Within PBEsol, the (133) surface of Ir₅Y₂B₄ (Fmmm) is found to have a work function of 4.4 eV. Within r2SCAN, Ti3RhN (Cmcm) is found to have a formation energy from the elements of -1.2 eV/atom. Within HSEsol, SnZrSe₄ (Imm2) is found to have a formation energy from the elements of -1.0 eV/atom. Within HSE06, SnAl₈Ge₇O₂₈ (P1) is found to have a computed band gap including spin-orbit coupling of 5.28 eV, a crystallographic density Dx of 4.15 g/cm3 and a decomposition energy ΔEd (compound minus competing phases) of 40 meV atom⁻¹. Within HSE06 (on a learned potential's structures, which DFT didn't relax again where its forces were small, with any size correction from that potential's own relaxations, and in HSE06's lattice), Hf₇CeO₁₆ (P1) (remark: here with no correction for the supercell's size) is found to have a HSE06 hybrid-functional diffusion barrier of oxygen vacancies along the easiest route of 0.99 eV. Mg2FeIr5B2 (P4/mbm) was studied in r2SCAN, where its total magnetic moment per atom equals 0.0 μB per atom. Within r2SCAN, Zr₇N₈ (P1̄) is found to have a modulus of rigidity (G) of 153 GPa and a Young's modulus of 377 GPa. The (101̄) surface of NbSi₁₅B₈P₈ (C2) was studied in r2SCAN, where its specific surface energy equals 1.6 J m-2. Within r2SCAN, Y₅Si₄ (Cmce) is found to have a formation energy from the elements of -0.8 eV/atom. Within r2SCAN, the (232) surface of SnIn₅Sb₃Te (P1) is found to have a specific surface energy of 0.4 J m-2. AlLi₂BO₄ (I4̄) was studied in r2SCAN, where its formation energy from the elements equals -2.7 eV/atom. Within r2SCAN, K3NaH4 (Pm-3m) is found to have a total magnetic moment per atom of 0.0 μB per atom. Within r2SCAN+rVV10, Li2FeW2O8 (P-1) is found to have a formation energy from the elements of -2.3 eV/atom. Within r2SCAN, the (001) surface of Ni₂MgBa (Pmma) is found to have a specific surface energy of 0.3 J m-2. Within r2SCAN, SnHgAg₂Te₂S₂ (C2) is found to have a formation energy from the elements of -0.2 eV/atom. Within r2SCAN, V₄SnO₁₂ (C2/c) is found to have a modulus of rigidity (G) of 43 GPa and a Young's modulus of 105 GPa. Within r2SCAN, zinc tin antimonide (ZnSnSb₂) (I4̄2d) (remark: without spin-orbit coupling) is found to have a computed bandgap energy of 0.2 eV. As measured, it has a band gap of 0.4 eV (chalcopyrite). Within r2SCAN, CsGeTaS5 (P-1) (elements: metals) is found to have a minimum site-exchange energy of two unlike atoms of 1.28 eV. Within r2SCAN+U, FeBi₂NaO₆ (P2₁) is found to have a largest local moment of 3.89 μB, a magnetization of 0.00 T and an energy advantage of parallel spin alignment over the best alternative arrangement of -42 meV per magnetic atom. Within r2SCAN+rVV10, Cs₂SiSe₄ (C2/m) is found to have a crystallographic density Dx of 4.14 g/cm3, a decomposition energy ΔEd (compound minus competing phases) of -26 meV atom⁻¹ and a cohesive energy (E_coh) of 3.50 eV/atom. Within r2SCAN, the (201) surface of Y2Ge2O7 (P43212) (remark: perhaps lowered by a distortion) is found to have a specific surface energy of 1.4 J m-2. A neutral S-site vacancy in Ag₅YBa₂S₆ (C2/m) (S-rich) was studied in r2SCAN+rVV10, where its formation energy equals 2.1 eV. Within r2SCAN+U, the (100) surface of LuCuO3 (Pnma) is found to have a VBM depth below vacuum of 6.3 eV. Ba₂SiTe₄ (P2₁/m) was studied in a fit to the RPA's screening (on r2SCAN's bands), where its range-separation parameter of the model dielectric function equals 1.15 Å⁻¹. Within r2SCAN, AlNi₁₂V₃ (P6̄m2) is found to have an average energy of a set of vacancies of 1.60 eV. In₂Hg₂S (R3̄m) was studied in r2SCAN+rVV10, where its mean atomic volume equals 24 Å³ per atom. Mn₃Ni₂O₈ (C2/m) was studied in r2SCAN+U, with faces that a learned potential relaxed and DFT didn't, where its 5 nm particle formation energy from slabs optimized with a machine learning potential rather than DFT equals -1.562 eV/atom. Within r2SCAN, Sc2Co21B6 (Fm-3m) is found to have a total magnetic moment per atom of 1.0 μB per atom. Within r2SCAN, Zr6As2O (C2/m) is found to have a formation energy from the elements of -1.3 eV/atom. Within r2SCAN, NpSm₆O₁₂ (R3̄) is found to have an incompressibility of 143 GPa. Within r2SCAN, the (101) surface of IrHfGe (Pnma) is found to have a work function of 4.0 eV. Within r2SCAN, Sr2ScIrO6 (C2/m) is found to have a mean atomic volume of 13 Å³ per atom.